Calculated properties

[rev-vdW-DF2] SiSb2Te4 (R3m), R3m order with 30% unlike pairs: ΔHf = -0.03 eV per atom
[SevenNet-l3i5 (machine-learned potential)] Ga5 Pt1 U1 (P4/mmm, No. 123): ΔHf = -0.45 eV per atom
[DFT (LDA)] LaFe2Sn (P63/mmc): ΔHf = -0.12 eV per atom
[hybrid DFT (HSE06)] Mn3FePb2F12 (C2): ΔHf = -2.68 eV per atom
[DFT (r2SCAN)] Ge3 Pb1 S1 Se3 (Cm, No. 8) (remark: doubtful: it relaxed to a cell whose proportions differ from the given one's by over 8%): ΔHf = -0.28 eV per atom
[DFT (r2SCAN)] Cl4 Cs1 H2 Rb1 (I422, No. 97): ΔHf = -1.45 eV per atom
[DFT-PBEsol] chalcopyrite silver thioaluminate (I-42d, No. 122): ΔHf = -0.77 eV per atom
[rev-vdW-DF2] La1 Se5 (Cmcm, No. 63): ΔHf = -0.69 eV per atom
[MACE-MPA-0 (machine-learned potential)] Bi1 Lu1 O6 Sr2 (C2/m, No. 12): ΔHf = -2.63 eV per atom
[RPA@r²SCAN] Hf2 Mg1 N1 (R3m, No. 160): ΔHf = -0.82 eV per atom
[hybrid DFT (HSE06)] Ag6 Ca1 Sn2 (P4/mmm, No. 123): ΔHf = -0.14 eV per atom
[DFT (LDA)] TaNbCo3Cu (R3m): ΔHf = -0.15 eV per atom
[revTPSS] lutetium orthotantalate (Cmc21, No. 36) (remark: doubtful: it includes the strain energy of another functional's geometry): ΔHf = -3.12 eV per atom
[vdW-DF3-opt2] Al1 La2 Pd4 Pt2 (C2/m, No. 12) (remark: doubtful: it includes the strain energy of another functional's geometry): ΔHf = -0.91 eV per atom
[MS-B86bl] Hf2 Mo3 N6 Zr1 (P-62m, No. 189): ΔHf = -0.78 eV per atom
[SevenNet-l3i5 (machine-learned potential)] C1 Ga2 Ge1 Ti4 (P-3m1, No. 164): ΔHf = -0.61 eV per atom